Computed values

With r²SCAN, we obtain for NaGaCr2O8 (sodium gallium chromium oxide) in C2/m ((100) biaxial strain, ε∥ = +3.6%, ε⊥ = 0) an electron band mass of 2.50 m0.
Calculations on C7H11NO5 in P-1 (+1% uniaxial strain along [010]) with HSE06+D3(BJ) (remark: doubtful) yield an electron band mass of 6.13 m0.
With PET-OMat-S (machine-learned potential), we obtain for PdAlSn intermetallic in R3m a minimum optical phonon frequency ω_min at the Γ point (imaginary modes negative) of 75.84 cm⁻¹.
Calculations on Mg2Sc2O5 (magnesium scandium oxide) in P63/mmc with HSE yield a lattice parameter a of 3.355 Å, a unit cell dimension c of 22.58 Å, a density of 3.298 g/cc, a mean nearest-neighbor separation of 1.996 Å, a distance from scandium to the closest atom in its first coordination shell of 1.937 Å and a distance from Sc to its farthest first-shell neighbor of 2.183 Å.